Relaxed structures from a DFT study of Sb substituting for Si at the coincidence interface of C54 TiSi2(001) with Ti-terminated TiN(111)

They can include metastable forms and reference structures, such as a clean host or a free molecule. Learned potentials proposed many of the starting structures, and made any amorphous part.

A slab (N57SbSi83Ti118, net moment 9.8 μB), relaxed in r2SCAN with the first 59 atoms held:
259
Lattice="11.873 4.1324 0 2.3153 12.3972 0 0 0 33.44" pbc="T T F"
N 5.993 2.881 12.629
N 10.833 10.036 12.637
N 9.554 12.662 12.638
N 11.152 15.067 12.637
N 1.489 0.721 12.671
N 3.136 3.07 12.661
N 10.489 5.062 12.72
N 7.623 5.269 12.656
N 4.684 5.479 12.679
N 1.853 5.725 12.714
N 12.097 7.457 12.729
N 9.222 7.666 12.7
N 6.315 7.886 12.724
N 3.45 8.088 12.681
N 7.937 10.29 12.687
N 5.061 10.464 12.736
N 2.166 10.709 12.698
N 12.441 12.46 12.67
N 6.671 12.865 12.661
Ti 6.109 4.567 13.722
Ti 10.93 11.698 13.731
Ti 4.564 2.109 13.843
Ti 7.717 6.919 13.849
Ti 9.324 9.356 13.83
Ti 5.141 12.143 13.834
Ti 1.655 2.391 13.873
Ti 8.968 4.285 13.901
Ti 3.227 4.673 13.916
Ti 4.81 7.104 13.888
Ti 1.941 7.447 13.91
Ti 12.232 9.164 13.885
Ti 3.497 9.743 13.884
Ti 8.077 11.992 13.892
Ti 2.341 12.381 13.874
Ti 12.467 14.15 13.855
Ti 9.672 14.332 13.866
Ti 10.572 6.721 13.986
Ti 6.492 9.552 13.988
Si 6.182 6.657 16.047
Si 10.833 9.557 16.049
Si 13.532 13.508 16.039
Si 8.488 13.602 16.032
Si 1.203 1.204 16.094
Si 3.486 2.709 16.054
Si 8.522 5.519 16.061
Si 8.543 10.79 16.062
Si 3.856 11.013 16.078
Si 10.798 15.091 16.07
Ti 6.071 3.892 16.218
Si 3.765 5.577 16.19
Si 1.316 6.602 16.196
Ti 10.915 12.4 16.217
Ti 1.279 3.96 16.28
Ti 10.782 3.991 16.3
Ti 3.899 8.213 16.301
Ti 8.494 8.15 16.286
Ti 6.212 12.269 16.264
Si 6.184 9.599 16.443
Si 10.831 6.714 16.457
Ti 4.488 2.155 6.504
Ti 1.608 2.373 6.51
Ti 8.991 4.333 6.507
Ti 6.106 4.551 6.503
Ti 3.222 4.767 6.507
Ti 10.603 6.722 6.513
Ti 7.722 6.941 6.51
Ti 4.84 7.161 6.512
Ti 1.958 7.377 6.51
Ti 12.215 9.114 6.511
Ti 9.335 9.328 6.511
Ti 6.455 9.548 6.514
Ti 3.575 9.77 6.515
Ti 10.95 11.723 6.502
Ti 8.069 11.939 6.505
Ti 5.189 12.158 6.512
Ti 2.312 12.38 6.511
Ti 12.569 14.12 6.505
Ti 9.687 14.336 6.499
N 2.988 1.429 7.669
N 7.487 3.607 7.662
N 4.602 3.824 7.663
N 1.723 4.041 7.671
N 11.983 5.781 7.675
N 9.105 5.998 7.674
N 6.219 6.217 7.67
N 3.337 6.436 7.67
N 10.717 8.386 7.674
N 7.835 8.604 7.674
N 4.955 8.823 7.676
N 2.077 9.044 7.673
N 12.332 10.782 7.669
N 9.449 10.995 7.667
N 6.569 11.213 7.671
N 3.691 11.435 7.677
N 11.066 13.393 7.661
N 8.183 13.608 7.662
N 12.685 15.787 7.67
Ti 1.488 0.704 8.904
Ti 5.985 2.88 8.884
Ti 3.102 3.097 8.897
Ti 10.485 5.057 8.91
Ti 7.602 5.276 8.893
Ti 4.717 5.49 8.892
Ti 1.841 5.707 8.904
Ti 12.099 7.447 8.909
Ti 9.216 7.665 8.908
Ti 6.334 7.882 8.91
Ti 3.455 8.1 8.91
Ti 10.832 10.054 8.895
Ti 7.947 10.27 8.903
Ti 5.069 10.488 8.909
Ti 2.19 10.711 8.903
Ti 12.447 12.45 8.89
Ti 9.565 12.664 8.885
Ti 6.682 12.879 8.895
Ti 11.183 15.062 8.893
N 4.486 2.15 10.164
N 1.604 2.374 10.187
N 8.989 4.336 10.173
N 6.1 4.553 10.16
N 3.214 4.766 10.177
N 10.604 6.72 10.19
N 7.723 6.94 10.186
N 4.831 7.16 10.185
N 1.955 7.378 10.178
N 12.216 9.111 10.184
N 9.331 9.321 10.183
N 6.448 9.542 10.195
N 3.571 9.765 10.191
N 10.947 11.72 10.165
N 8.058 11.936 10.171
N 5.184 12.152 10.183
N 12.565 14.125 10.173
N 9.678 14.332 10.156
N 14.18 16.515 10.19
Ti 7.493 3.609 11.426
Ti 4.593 3.827 11.432
Ti 6.208 6.224 11.443
Ti 12.336 10.777 11.444
Ti 9.438 10.984 11.431
Ti 11.062 13.397 11.429
Ti 8.186 13.605 11.437
Ti 2.983 1.427 11.451
Ti 1.724 4.044 11.482
Ti 11.985 5.788 11.489
Ti 9.107 5.997 11.475
Ti 3.337 6.426 11.472
Ti 10.722 8.378 11.472
Ti 7.82 8.6 11.484
Ti 4.952 8.829 11.498
Ti 2.057 9.044 11.457
Ti 6.563 11.204 11.478
Ti 3.681 11.436 11.461
Ti 12.684 15.79 11.474
Ti 4.93 1.941 18.241
Ti 12.069 14.345 18.235
Si 7.368 3.344 18.3
Si 2.589 3.352 18.337
Si 4.874 4.686 18.311
Ti 7.312 6.075 18.325
Si 2.541 8.796 18.336
Ti 9.694 10.213 18.314
Si 2.578 11.587 18.322
Si 12.121 11.608 18.306
Si 4.857 12.962 18.304
Si 9.619 12.954 18.295
Si 9.637 4.722 18.383
Ti 2.558 6.074 18.386
Ti 12.09 6.053 18.419
Si 4.993 7.456 18.406
Si 9.684 7.473 18.427
Si 7.315 8.815 18.426
Si 12.012 8.815 18.386
Ti 4.904 10.229 18.411
Si 7.357 11.565 18.367
Si 11.999 12.97 20.437
Si 0.167 0.52 20.504
Ti 2.582 1.94 20.477
Si 4.998 3.323 20.451
Si 2.545 4.679 20.491
Si 7.264 4.665 20.482
Ti 4.944 6.049 20.499
Ti 9.686 6.069 20.523
Si 7.336 7.449 20.52
Si 2.594 7.469 20.488
Si 12.088 7.476 20.492
Si 4.915 8.805 20.51
Si 9.653 8.842 20.502
Ti 2.55 10.206 20.476
Ti 7.307 10.22 20.524
Ti 12.055 10.235 20.475
Si 4.963 11.632 20.505
Si 9.72 11.626 20.463
Si 7.239 12.963 20.459
Ti 9.65 14.344 20.465
Si 12.062 15.72 20.453
Si 1.36 2.625 22.581
Si 6.11 2.636 22.629
Ti 3.764 3.991 22.618
Ti 8.523 4.01 22.604
Si 1.4 5.405 22.573
Si 10.926 5.385 22.615
Si 3.722 6.746 22.607
Si 8.465 6.752 22.637
Ti 10.882 8.147 22.604
Si 3.769 9.539 22.597
Si 8.53 9.516 22.625
Si 6.067 10.906 22.638
Si 10.828 10.894 22.609
Ti 3.719 12.281 22.62
Ti 8.479 12.278 22.598
Ti 13.236 12.291 22.589
Si 6.137 13.672 22.637
Si 10.885 13.658 22.595
Si 13.181 15.017 22.596
Si 6.173 5.402 22.659
Ti 6.111 8.134 22.653
Si 1.378 1.301 24.715
Ti 1.394 4.021 24.694
Si 3.787 5.43 24.712
Si 8.5 5.402 24.746
Si 1.391 6.734 24.703
Si 10.861 6.755 24.723
Ti 3.735 8.168 24.724
Si 10.947 9.518 24.735
Si 3.707 10.888 24.735
Si 8.518 10.866 24.721
Si 8.493 13.66 24.74
Si 13.284 13.66 24.73
Si 10.814 15.012 24.718
Si 3.699 2.64 24.825
Ti 10.877 4.002 24.771
Si 6.048 6.756 24.839
Ti 8.499 8.143 24.79
Si 6.166 9.553 24.776
Ti 6.116 12.274 24.812
Ti 10.892 12.274 24.794
Ti 6.117 4.011 24.856
Ti 2.648 6.1 26.843
Si 9.843 7.452 26.835
Ti 9.777 10.178 26.849
Si 12.267 11.525 26.849
Si 2.654 11.581 26.84
Si 4.725 13.117 26.836
Ti 12.071 14.326 26.834
Ti 4.886 1.755 26.869
Si 7.545 3.249 26.883
Si 9.602 4.801 26.869
Ti 7.352 6.149 26.892
Ti 12.031 6.064 26.88
Si 7.14 8.805 26.93
Si 12.104 8.808 26.872
Si 2.553 8.892 26.905
Ti 4.964 10.339 26.878
Si 7.515 11.387 26.868
Si 9.52 12.971 26.862
Si 2.41 3.423 26.964
Si 4.742 7.752 27.059
Sb 5.192 4.408 27.658

A slab (N57SbSi83Ti118, net moment 9.9 μB), relaxed in r2SCAN with the first 59 atoms held:
259
Lattice="11.873 4.1324 0 2.3153 12.3972 0 0 0 33.44" pbc="T T F"
N 5.993 2.881 12.629
N 10.833 10.036 12.637
N 9.554 12.662 12.638
N 11.152 15.067 12.637
N 1.489 0.721 12.671
N 3.136 3.07 12.661
N 10.489 5.062 12.72
N 7.623 5.269 12.656
N 4.684 5.479 12.679
N 1.853 5.725 12.714
N 12.097 7.457 12.729
N 9.222 7.666 12.7
N 6.315 7.886 12.724
N 3.45 8.088 12.681
N 7.937 10.29 12.687
N 5.061 10.464 12.736
N 2.166 10.709 12.698
N 12.441 12.46 12.67
N 6.671 12.865 12.661
Ti 6.109 4.567 13.722
Ti 10.93 11.698 13.731
Ti 4.564 2.109 13.843
Ti 7.717 6.919 13.849
Ti 9.324 9.356 13.83
Ti 5.141 12.143 13.834
Ti 1.655 2.391 13.873
Ti 8.968 4.285 13.901
Ti 3.227 4.673 13.916
Ti 4.81 7.104 13.888
Ti 1.941 7.447 13.91
Ti 12.232 9.164 13.885
Ti 3.497 9.743 13.884
Ti 8.077 11.992 13.892
Ti 2.341 12.381 13.874
Ti 12.467 14.15 13.855
Ti 9.672 14.332 13.866
Ti 10.572 6.721 13.986
Ti 6.492 9.552 13.988
Si 6.182 6.657 16.047
Si 10.833 9.557 16.049
Si 13.532 13.508 16.039
Si 8.488 13.602 16.032
Si 1.203 1.204 16.094
Si 3.486 2.709 16.054
Si 8.522 5.519 16.061
Si 8.543 10.79 16.062
Si 3.856 11.013 16.078
Si 10.798 15.091 16.07
Ti 6.071 3.892 16.218
Si 3.765 5.577 16.19
Si 1.316 6.602 16.196
Ti 10.915 12.4 16.217
Ti 1.279 3.96 16.28
Ti 10.782 3.991 16.3
Ti 3.899 8.213 16.301
Ti 8.494 8.15 16.286
Ti 6.212 12.269 16.264
Si 6.184 9.599 16.443
Si 10.831 6.714 16.457
Ti 4.488 2.155 6.504
Ti 1.608 2.373 6.511
Ti 8.991 4.333 6.507
Ti 6.106 4.551 6.503
Ti 3.222 4.767 6.507
Ti 10.603 6.722 6.513
Ti 7.722 6.941 6.51
Ti 4.84 7.161 6.512
Ti 1.958 7.377 6.51
Ti 12.215 9.114 6.511
Ti 9.335 9.328 6.511
Ti 6.455 9.549 6.514
Ti 3.575 9.77 6.515
Ti 10.95 11.723 6.502
Ti 8.069 11.939 6.505
Ti 5.189 12.158 6.512
Ti 2.312 12.38 6.511
Ti 12.569 14.12 6.505
Ti 9.687 14.336 6.499
N 2.988 1.429 7.669
N 7.487 3.607 7.662
N 4.602 3.824 7.662
N 1.723 4.041 7.671
N 11.983 5.781 7.675
N 9.105 5.998 7.674
N 6.219 6.217 7.67
N 3.337 6.436 7.67
N 10.717 8.386 7.674
N 7.835 8.604 7.674
N 4.955 8.823 7.676
N 2.077 9.044 7.673
N 12.332 10.782 7.669
N 9.449 10.995 7.667
N 6.569 11.213 7.671
N 3.691 11.435 7.677
N 11.066 13.393 7.661
N 8.183 13.608 7.662
N 12.685 15.787 7.67
Ti 1.488 0.704 8.904
Ti 5.984 2.88 8.884
Ti 3.102 3.097 8.897
Ti 10.485 5.057 8.91
Ti 7.602 5.276 8.893
Ti 4.717 5.49 8.892
Ti 1.841 5.707 8.904
Ti 12.099 7.447 8.909
Ti 9.216 7.665 8.908
Ti 6.334 7.882 8.91
Ti 3.455 8.1 8.91
Ti 10.832 10.054 8.895
Ti 7.947 10.27 8.903
Ti 5.069 10.488 8.909
Ti 2.19 10.711 8.903
Ti 12.447 12.45 8.89
Ti 9.565 12.665 8.885
Ti 6.682 12.879 8.895
Ti 11.183 15.062 8.893
N 4.486 2.151 10.164
N 1.604 2.374 10.188
N 8.989 4.336 10.173
N 6.1 4.553 10.16
N 3.214 4.766 10.177
N 10.604 6.72 10.19
N 7.723 6.94 10.186
N 4.831 7.161 10.185
N 1.955 7.378 10.178
N 12.216 9.111 10.184
N 9.33 9.321 10.183
N 6.448 9.542 10.194
N 3.571 9.766 10.191
N 10.947 11.72 10.165
N 8.058 11.936 10.171
N 5.184 12.152 10.183
N 12.565 14.125 10.172
N 9.678 14.332 10.156
N 14.18 16.515 10.19
Ti 7.493 3.609 11.425
Ti 4.593 3.826 11.432
Ti 6.208 6.224 11.443
Ti 12.336 10.777 11.444
Ti 9.438 10.984 11.431
Ti 11.062 13.396 11.428
Ti 8.186 13.605 11.437
Ti 2.983 1.427 11.451
Ti 1.724 4.044 11.482
Ti 11.985 5.787 11.489
Ti 9.107 5.997 11.475
Ti 3.337 6.426 11.472
Ti 10.722 8.378 11.473
Ti 7.82 8.6 11.484
Ti 4.952 8.828 11.498
Ti 2.057 9.044 11.457
Ti 6.563 11.204 11.478
Ti 3.681 11.436 11.461
Ti 12.684 15.79 11.474
Ti 4.93 1.942 18.235
Ti 12.066 14.341 18.234
Si 7.368 3.348 18.29
Si 2.592 3.358 18.339
Si 4.873 4.692 18.314
Ti 7.311 6.075 18.317
Si 2.535 8.789 18.34
Ti 9.69 10.205 18.31
Si 2.575 11.584 18.325
Si 12.115 11.597 18.308
Si 9.62 12.946 18.283
Si 4.857 12.96 18.305
Si 9.64 4.722 18.38
Ti 2.557 6.073 18.393
Ti 12.092 6.052 18.426
Si 4.994 7.456 18.414
Si 9.684 7.47 18.428
Si 7.309 8.807 18.422
Si 12.009 8.812 18.393
Ti 4.899 10.224 18.413
Si 7.35 11.554 18.357
Si 4.985 3.319 20.438
Si 9.718 11.621 20.444
Si 7.238 12.959 20.43
Si 12.009 12.963 20.433
Ti 9.645 14.343 20.43
Si 12.063 15.717 20.441
Si 0.171 0.512 20.515
Ti 2.566 1.946 20.476
Si 2.525 4.681 20.51
Si 7.265 4.665 20.466
Ti 4.928 6.053 20.518
Ti 9.685 6.067 20.523
Si 7.334 7.445 20.515
Si 2.593 7.468 20.511
Si 12.093 7.475 20.513
Si 4.893 8.805 20.521
Si 9.651 8.839 20.508
Ti 2.553 10.197 20.484
Ti 7.306 10.213 20.512
Ti 12.066 10.224 20.49
Si 4.949 11.631 20.508
Si 10.865 13.667 22.543
Si 1.363 2.627 22.643
Si 6.121 2.627 22.592
Ti 3.774 4.005 22.604
Ti 8.531 4.016 22.587
Si 6.18 5.384 22.624
Si 10.938 5.406 22.607
Si 8.464 6.753 22.64
Ti 6.111 8.131 22.637
Ti 10.869 8.147 22.622
Si 8.508 9.516 22.64
Si 6.053 10.869 22.602
Si 10.809 10.881 22.568
Ti 8.467 12.272 22.568
Ti 13.212 12.256 22.613
Si 6.129 13.656 22.568
Si 13.186 15.005 22.592
Si 1.407 5.394 22.65
Si 3.701 6.765 22.66
Si 3.751 9.52 22.665
Ti 3.712 12.263 22.653
Si 3.82 2.584 24.702
Ti 10.902 4.031 24.722
Si 8.575 5.38 24.749
Si 6.089 6.735 24.75
Si 10.877 6.752 24.745
Si 6.072 9.549 24.749
Si 10.823 9.563 24.72
Si 8.421 10.917 24.731
Ti 6.094 12.275 24.709
Ti 10.857 12.279 24.675
Si 8.549 13.644 24.709
Si 13.256 13.685 24.692
Si 10.87 14.982 24.692
Si 1.472 1.262 24.792
Ti 1.391 3.997 24.817
Ti 6.184 3.998 24.808
Si 3.764 5.378 24.758
Si 1.284 6.764 24.827
Ti 8.464 8.137 24.815
Si 3.64 10.876 24.823
Ti 3.705 8.133 24.875
Ti 5.088 1.92 26.844
Si 7.605 3.237 26.84
Ti 7.364 6.052 26.846
Ti 12.167 14.351 26.825
Si 2.836 3.111 26.854
Si 4.796 4.707 26.877
Si 9.746 4.746 26.925
Ti 2.439 5.83 26.872
Ti 12.178 6.218 26.873
Si 5.162 7.414 26.914
Si 9.853 7.42 26.861
Si 7.151 8.992 26.88
Si 11.832 9.001 26.866
Ti 4.866 10.246 26.9
Ti 9.574 10.213 26.863
Si 7.276 11.638 26.864
Si 4.954 12.9 26.941
Si 9.706 12.947 26.851
Si 11.856 11.678 26.957
Si 2.427 11.905 27.026
Sb 2.75 8.449 27.709

A slab (N57SbSi83Ti118, net moment 9.8 μB), relaxed in r2SCAN with the first 59 atoms held:
259
Lattice="11.873 4.1324 0 2.3153 12.3972 0 0 0 33.44" pbc="T T F"
N 5.993 2.881 12.629
N 10.833 10.036 12.637
N 9.554 12.662 12.638
N 11.152 15.067 12.637
N 1.489 0.721 12.671
N 3.136 3.07 12.661
N 10.489 5.062 12.72
N 7.623 5.269 12.656
N 4.684 5.479 12.679
N 1.853 5.725 12.714
N 12.097 7.457 12.729
N 9.222 7.666 12.7
N 6.315 7.886 12.724
N 3.45 8.088 12.681
N 7.937 10.29 12.687
N 5.061 10.464 12.736
N 2.166 10.709 12.698
N 12.441 12.46 12.67
N 6.671 12.865 12.661
Ti 6.109 4.567 13.722
Ti 10.93 11.698 13.731
Ti 4.564 2.109 13.843
Ti 7.717 6.919 13.849
Ti 9.324 9.356 13.83
Ti 5.141 12.143 13.834
Ti 1.655 2.391 13.873
Ti 8.968 4.285 13.901
Ti 3.227 4.673 13.916
Ti 4.81 7.104 13.888
Ti 1.941 7.447 13.91
Ti 12.232 9.164 13.885
Ti 3.497 9.743 13.884
Ti 8.077 11.992 13.892
Ti 2.341 12.381 13.874
Ti 12.467 14.15 13.855
Ti 9.672 14.332 13.866
Ti 10.572 6.721 13.986
Ti 6.492 9.552 13.988
Si 6.182 6.657 16.047
Si 10.833 9.557 16.049
Si 13.532 13.508 16.039
Si 8.488 13.602 16.032
Si 1.203 1.204 16.094
Si 3.486 2.709 16.054
Si 8.522 5.519 16.061
Si 8.543 10.79 16.062
Si 3.856 11.013 16.078
Si 10.798 15.091 16.07
Ti 6.071 3.892 16.218
Si 3.765 5.577 16.19
Si 1.316 6.602 16.196
Ti 10.915 12.4 16.217
Ti 1.279 3.96 16.28
Ti 10.782 3.991 16.3
Ti 3.899 8.213 16.301
Ti 8.494 8.15 16.286
Ti 6.212 12.269 16.264
Si 6.184 9.599 16.443
Si 10.831 6.714 16.457
Ti 4.488 2.155 6.504
Ti 1.608 2.373 6.51
Ti 8.991 4.333 6.507
Ti 6.106 4.551 6.503
Ti 3.222 4.767 6.507
Ti 10.603 6.722 6.513
Ti 7.722 6.941 6.51
Ti 4.84 7.161 6.512
Ti 1.958 7.377 6.51
Ti 12.215 9.114 6.511
Ti 9.335 9.328 6.511
Ti 6.455 9.548 6.514
Ti 3.575 9.77 6.515
Ti 10.95 11.723 6.502
Ti 8.069 11.939 6.505
Ti 5.189 12.158 6.512
Ti 2.312 12.38 6.511
Ti 12.569 14.12 6.505
Ti 9.687 14.336 6.499
N 2.988 1.429 7.669
N 7.487 3.607 7.662
N 4.602 3.824 7.663
N 1.723 4.041 7.671
N 11.983 5.781 7.675
N 9.105 5.998 7.674
N 6.219 6.217 7.67
N 3.337 6.436 7.67
N 10.717 8.386 7.674
N 7.835 8.604 7.674
N 4.955 8.823 7.676
N 2.077 9.044 7.672
N 12.332 10.782 7.669
N 9.449 10.995 7.667
N 6.569 11.213 7.671
N 3.691 11.435 7.677
N 11.066 13.393 7.661
N 8.183 13.608 7.662
N 12.685 15.787 7.67
Ti 1.488 0.704 8.904
Ti 5.984 2.88 8.884
Ti 3.102 3.097 8.897
Ti 10.485 5.057 8.91
Ti 7.602 5.276 8.893
Ti 4.717 5.49 8.892
Ti 1.841 5.707 8.904
Ti 12.099 7.447 8.909
Ti 9.216 7.665 8.908
Ti 6.334 7.882 8.91
Ti 3.455 8.1 8.91
Ti 10.832 10.054 8.895
Ti 7.947 10.27 8.903
Ti 5.069 10.488 8.909
Ti 2.19 10.711 8.903
Ti 12.447 12.45 8.89
Ti 9.564 12.664 8.885
Ti 6.682 12.879 8.895
Ti 11.183 15.062 8.893
N 4.486 2.15 10.164
N 1.604 2.374 10.187
N 8.989 4.336 10.173
N 6.1 4.553 10.16
N 3.214 4.766 10.177
N 10.604 6.72 10.19
N 7.723 6.94 10.186
N 4.831 7.161 10.185
N 1.955 7.378 10.178
N 12.216 9.111 10.184
N 9.33 9.321 10.183
N 6.448 9.542 10.194
N 3.571 9.765 10.191
N 10.947 11.72 10.165
N 8.058 11.936 10.171
N 5.184 12.152 10.183
N 12.565 14.125 10.173
N 9.678 14.332 10.156
N 14.18 16.515 10.19
Ti 7.493 3.609 11.426
Ti 4.593 3.826 11.432
Ti 6.208 6.224 11.443
Ti 12.336 10.778 11.444
Ti 9.438 10.984 11.431
Ti 11.062 13.397 11.428
Ti 8.186 13.605 11.437
Ti 2.983 1.427 11.451
Ti 1.724 4.044 11.482
Ti 11.985 5.787 11.489
Ti 9.107 5.996 11.475
Ti 3.337 6.426 11.472
Ti 10.722 8.378 11.472
Ti 7.82 8.6 11.484
Ti 4.952 8.828 11.498
Ti 2.057 9.044 11.457
Ti 6.563 11.204 11.478
Ti 3.681 11.436 11.461
Ti 12.684 15.79 11.473
Ti 4.932 1.939 18.238
Ti 12.071 14.347 18.236
Si 7.37 3.349 18.295
Si 2.592 3.354 18.335
Si 4.874 4.687 18.309
Ti 7.312 6.076 18.323
Si 2.541 8.795 18.334
Ti 9.692 10.207 18.317
Si 2.58 11.594 18.323
Si 12.116 11.602 18.304
Si 9.623 12.948 18.29
Si 4.858 12.961 18.304
Si 9.64 4.727 18.39
Ti 2.557 6.072 18.384
Ti 12.093 6.057 18.424
Si 4.993 7.455 18.405
Si 9.689 7.47 18.436
Si 7.312 8.809 18.424
Si 12.008 8.812 18.392
Ti 4.901 10.228 18.406
Si 7.354 11.555 18.361
Si 4.998 3.32 20.438
Si 7.253 12.956 20.446
Si 12.004 12.968 20.426
Ti 9.653 14.346 20.442
Si 0.163 0.523 20.514
Ti 2.573 1.945 20.474
Si 2.531 4.681 20.495
Si 7.272 4.667 20.481
Ti 4.945 6.048 20.498
Ti 9.686 6.07 20.549
Si 7.347 7.448 20.525
Si 2.59 7.47 20.481
Si 12.092 7.477 20.515
Si 4.916 8.809 20.503
Si 9.649 8.838 20.523
Ti 2.545 10.208 20.469
Ti 7.316 10.212 20.519
Ti 12.064 10.228 20.482
Si 4.96 11.632 20.494
Si 9.72 11.624 20.461
Si 12.066 15.721 20.456
Si 1.36 2.624 22.627
Si 6.124 2.63 22.609
Ti 3.772 4.013 22.596
Ti 8.534 4.014 22.603
Si 1.4 5.388 22.621
Si 6.181 5.396 22.649
Si 10.945 5.389 22.645
Si 3.708 6.754 22.579
Ti 6.114 8.12 22.64
Ti 10.871 8.137 22.637
Si 3.754 9.534 22.581
Si 6.071 10.877 22.611
Si 10.82 10.875 22.581
Ti 3.736 12.286 22.621
Ti 8.47 12.271 22.612
Ti 13.226 12.281 22.579
Si 6.14 13.678 22.576
Si 10.886 13.665 22.553
Si 13.198 15.032 22.613
Si 8.464 6.765 22.683
Si 8.515 9.521 22.674
Si 3.768 2.629 24.721
Si 3.71 5.423 24.709
Si 1.31 6.785 24.729
Ti 3.747 8.143 24.695
Si 6.149 9.562 24.715
Si 10.832 9.557 24.74
Si 3.77 10.852 24.72
Ti 6.11 12.311 24.715
Ti 10.86 12.279 24.691
Si 13.314 13.646 24.721
Si 10.903 14.982 24.698
Si 1.467 1.264 24.759
Ti 1.354 4.011 24.804
Ti 6.156 3.993 24.805
Ti 10.955 4.005 24.823
Si 8.53 5.377 24.771
Si 10.851 6.744 24.76
Si 6.047 6.759 24.845
Si 8.402 10.892 24.804
Si 8.56 13.661 24.758
Ti 8.471 8.14 24.885
Ti 5.083 2.099 26.846
Si 2.752 3.29 26.844
Ti 5.065 10.228 26.846
Si 7.605 3.114 26.851
Si 9.564 4.71 26.886
Si 4.721 4.871 26.859
Ti 7.199 5.816 26.886
Ti 2.463 6.08 26.856
Ti 12.134 6.063 26.856
Si 9.941 7.439 26.924
Si 2.595 8.82 26.866
Si 11.918 9.015 26.878
Ti 9.613 10.25 26.885
Si 2.813 11.508 26.861
Si 12.014 11.639 26.864
Si 9.719 12.907 26.918
Si 4.97 13.023 26.927
Ti 12.163 14.311 26.851
Si 4.745 7.546 26.972
Si 7.217 11.915 27.008
Sb 7.51 8.437 27.718
